Simulation summary

MgCd2ZnS4 in P3m1, (11-20) surface, 8.0 Å film
functional: MACE-MPA-0 (machine-learned potential)
surface energy σ: 0.32 J m⁻²

In₂GaP₂As (010) in Imm2, No. 44, 18.4 Å thin film
functional: vdW-DF-C09
remark: doubtful: it includes the strain energy of another functional's geometry
surface energy σ: 0.86 J m⁻²

LiCoAs (001) in P4/nmm, No. 129, 12.1 Å thin film
functional: SevenNet-0 (machine-learned potential)
surface energy σ: 0.33 J m⁻²

Na₃AsS₄ (001) in I-43m, No. 217, 17.5 Å thin film
functional: PBEsol
surface energy σ: 0.30 J m⁻²